At the DFT-HSE06 level, missing O atom with N added, near the boundary of amorphous SiO2 on amorphous InGaZnO4 (at a depth of 3.1 Å in amorphous InGaZnO4 from interface 2) (remark: one site in one model; not checked against measurements) shows a binding energy (positive if bound) relative to a free N atom (charge +1 before and after) of 3.19 eV, a binding energy (positive if bound) relative to a free N atom (charge 0 before and after) of 3.71 eV and a binding energy (positive if bound) relative to a free N atom (Fermi level at the CBM of amorphous InGaZnO4) of 4.48 eV. According to DFT-r2SCAN, missing O atom with N added, near the boundary of amorphous Al2O3 on amorphous InGaZn4O7 (at a depth of 2.2 Å in amorphous InGaZn4O7 from interface 1) (remark: one site in one model; a lower structure may be missing; the defect moves or rebonds away from this site; includes a wider rearrangement of the stack; not checked against measurements) has a binding energy (positive if bound) relative to a free N atom (Fermi level at the VBM of amorphous InGaZn4O7) of 4.19 eV.